{"compound": "α-ReCsO₄", "method": "PBEsol", "remark": "doubtful", "mean NN distance [Å]": 1.968}
{"compound": "In₃Ca", "space_group": "Pm3̄m", "system": "on the lattice of CaPb3", "method": "r2SCAN", "mean NN distance [Å]": 3.481, "average distance from the In site to its 12 nearest neighbors [Å]": 3.481}
{"compound": "PdV₅", "space_group": "C2/m", "system": "-2.25% biaxial strain in the (001) plane, other dimensions held", "method": "r2SCAN", "mean NN distance [Å]": 2.517, "shortest bond length from Pd to its first coordination sphere [Å]": 2.604, "first-shell Pd bond distance (max.) [Å]": 2.974}
{"compound": "C₁₆H₁₀ZnN₄S₄", "space_group": "C2", "system": "+2% biaxial strain in the (010) plane, other dimensions held", "method": "r²SCAN+D3(BJ)", "mean NN distance [Å]": 1.255, "shortest bond length from H to its first coordination sphere [Å]": 1.082, "first-shell H bond distance (max.) [Å]": 1.083}
{"compound": "SnZnTi", "space_group": "P6₃/mmc", "system": "on the lattice of TiZnAl", "method": "r2SCAN", "mean NN distance [Å]": 2.589, "average distance from the Sn site to its 3 nearest neighbors [Å]": 2.454}
{"compound": "SnAu₂", "space_group": "Fm3̄m", "method": "r2SCAN", "mean NN distance [Å]": 2.788, "cell parameter a [Å]": 6.438, "average distance from the Sn site to its 8 nearest neighbors [Å]": 2.788}
{"compound": "Fe₃DyB₂", "space_group": "P6/mmm", "system": "+4.5% shear strain between [11-20] and [0001]", "method": "PBEsol", "mean NN distance [Å]": 2.157, "shortest bond length from B to its first coordination sphere [Å]": 2.012, "first-shell B bond distance (max.) [Å]": 2.092}
{"compound": "1T-TiTe₂", "space_group": "P3̄m1", "system": "+1% uniaxial strain along [11-20], other dimensions held", "method": "r²SCAN+D3(BJ)", "mean NN distance [Å]": 2.760, "shortest bond length from Te to its first coordination sphere [Å]": 2.760, "first-shell Te bond distance (max.) [Å]": 2.768}
{"compound": "CaAgGa3", "space_group": "I4mm", "system": "on the lattice of BaAgGa3", "method": "PBEsol", "mean NN distance [Å]": 2.777, "average distance from the Ca site to its 16 nearest neighbors [Å]": 3.491}
{"compound": "Pb2CuWO6", "space_group": "Fm-3m", "system": "on the lattice of Pb2MnWO6", "method": "r2SCAN", "mean NN distance [Å]": 2.140, "average distance from the Cu site to its 6 nearest neighbors [Å]": 2.109}
{"compound": "GaAlHf₆N", "space_group": "P3m1", "system": "on the lattice of Hf6InGaN", "method": "r2SCAN", "mean NN distance [Å]": 2.421, "average distance from the Al site to its 12 nearest neighbors [Å]": 3.100}
{"compound": "CH₇N₇O₄", "space_group": "Pc", "system": "-3% biaxial strain in the (001) plane, other dimensions held", "method": "r²SCAN+D3(BJ)", "mean NN distance [Å]": 1.115, "shortest bond length from O to its first coordination sphere [Å]": 1.222, "first-shell O bond distance (max.) [Å]": 1.245}